Calculated properties

[rev-vdW-DF2] bare Cu(100) substrate, ordered monolayer of the thiol C7H8S (R-SH → RS* + ½ H2, R = benzyl), coverage 3.94 molecules nm⁻², 2 per surface cell (remark: without the metal adatoms that real thiolates bind): average number of bonds between adsorbate and surface, N_b = 4 per molecule, average adsorbate–substrate bond length d(S–Cu) = 2.36 Å
[rev-vdW-DF2] bare rutile SnO2(110), ordered monolayer of C6H6O (R-OH → RO* + H*, R = phenyl, H* on a surface anion), coverage 4.66 molecules nm⁻², 2 per surface cell (remark: sensitive to the slab's thickness): average number of bonds between adsorbate and surface, N_b = 1 per molecule, average adsorbate–substrate bond length d(O–Sn) = 2.13 Å
[rev-vdW-DF2] bare monoclinic ZrO2(001), ordered monolayer of the sulfonic acid C6H6O3S (R-SO3H → RSO3* + H*, R = phenyl, H* on a surface anion), 3.73 molecules per nm², 1 per cell (remark: includes a rearrangement of the surface): average number of bonds between adsorbate and surface, N_b = 2 per molecule, average adsorbate–substrate bond length d(O–Zr) = 2.35 Å
[rev-vdW-DF2] hydroxylated α-Al2O3(0001) surface with 15.3 bridging OH groups per nm², ordered monolayer of the aminosilane C10H12F5NSi (O-H* + R-SiMe2(NMe2) → O-SiMe2R* + HNMe2, R = pentafluorophenyl), coverage 3.41 molecules nm⁻², 2 per surface cell (remark: includes a rearrangement of the surface): average number of bonds between adsorbate and surface, N_b = 1 per molecule, average adsorbate–substrate bond length d(Si–O) = 1.68 Å
[rev-vdW-DF2] bare Ag(111) substrate, ordered monolayer of the phosphonic acid C6H7O3P (R-PO(OH)2 → RPO3* + H2, R = phenyl), coverage 4.63 molecules nm⁻², 2 per surface cell: average number of bonds between adsorbate and surface, N_b = 7 per molecule, average adsorbate–substrate bond length d(O–Ag) = 2.40 Å
[rev-vdW-DF2] bare TiC(100) surface, ordered monolayer of the thiol C6H6S (R-SH → RS* + ½ H2, R = phenyl), coverage 3.06 molecules nm⁻², 2 per surface cell: average number of bonds between adsorbate and surface, N_b = 3 per molecule, average adsorbate–substrate bond length d(S–C) = 1.83 Å, average adsorbate–substrate bond length d(S–Ti) = 2.54 Å
[rev-vdW-DF2] bare RuAl(110) surface, ordered monolayer of the carboxylic acid C7HF5O2 (R-COOH → RCOO* + ½ H2, R = pentafluorophenyl), coverage 3.19 molecules nm⁻², 2 per surface cell (remark: r2SCAN+rVV10's magnetism here may be an artefact): average number of bonds between adsorbate and surface, N_b = 2 per molecule, O_ads–Al_surf bond distance = 1.90 Å, average adsorbate–substrate bond length d(O–Ru) = 2.11 Å
[rev-vdW-DF2] bare Rh(111) substrate, ordered monolayer of the thiol C12H10S (R-SH → RS* + ½ H2, R = biphenyl-4-yl), coverage 3.22 molecules nm⁻², 1 per surface cell: average number of bonds between adsorbate and surface, N_b = 3 per molecule, average adsorbate–substrate bond length d(S–Rh) = 2.52 Å